First-principles data

Formula  Space group  Case  Functional  Remark  Highest-frequency Γ mode without LO–TO splitting [cm⁻¹]
Pt3Rh  Pm-3m  -  HSE12s+SOC  without LO-TO splitting  209
Zr3PtSe8  P-3m1  -  rVV10  without LO-TO splitting  248
MgCd3Hg2S6  P3m1  +1.6% [11-20] uniaxial strain  DFT (PBEsol)  without LO-TO splitting  355
CsSiH3  P21/m  -  DFT-LDA  without LO-TO splitting  1887